Computed values

Formula, Symmetry, System, Theory, Remark, Surface energy [J/m²]
Zr2TiIr2In3(010) surface, "Amm2, orthorhombic", 12.9-Å-thick slab, r²SCAN, -, 1.80
Ti3Co2Cu, P-3m1, "(10-10) surface, 7.2 Å film", r²SCAN, doubtful, 2.45
Pb3SeTe2(110) surface, "P4/nmm, tetragonal", 9.6-Å-thick slab, r2SCAN+rVV10, doubtful: it includes the strain energy of another functional's geometry, 0.30
MnFe2Ni3(101) surface, "P4/mmm, tetragonal", 9.5-Å-thick slab, SCAN+rVV10, doubtful: it includes the strain energy of another functional's geometry, 2.70
In4NP3(11-20) surface, "P3m1, trigonal", 8.0-Å-thick slab, PET-OMat-S+D3(BJ) (machine-learned potential), -, 0.63
SrAuZnSi2(100) surface, "I-4m2, tetragonal", 8.5-Å-thick slab, N12, doubtful: it includes the strain energy of another functional's geometry, 1.02
MnFe2Ni, I4/mmm, "(100) surface, 5.2 Å film", GGA-PBEsol, doubtful, 3.22
RuRh2Ga3(10-10) surface, "P-3m1, trigonal", 3.7-Å-thick slab, GGA-PBEsol, -, 2.20
MgLaPt2Al2(10-10) surface, "P-3m1, trigonal", 11.4-Å-thick slab, r²SCAN, -, 1.65
ZrNb4Mn5, P4/mmm, "(101) surface, 11.9 Å film", r²SCAN, doubtful: it includes the strain energy of another functional's geometry, 2.20
CaPdPtGe2(100) surface, "I-4m2, tetragonal", 8.6-Å-thick slab, HSE12s+SOC, doubtful: it includes the strain energy of another functional's geometry, 0.95
LaGa4Al, Cmcm, "(110) surface, 12.9 Å film", r²SCAN, -, 0.66
Ba2MgAu(11-20) surface, "R3m, rhombohedral", 14.2-Å-thick slab, r²SCAN, -, 0.45
ScGaAl(001) surface, "Pnma, orthorhombic", 7.9-Å-thick slab, HSE, doubtful: it includes the strain energy of another functional's geometry, 1.38
titanium(II) selenide(110) surface, "Pnma, orthorhombic", 4.5-Å-thick slab, r²SCAN, -, 1.07
Ba4SbTe2Cl(100) surface, "I4/mmm, tetragonal", 10.3-Å-thick slab, r²SCAN, -, 0.30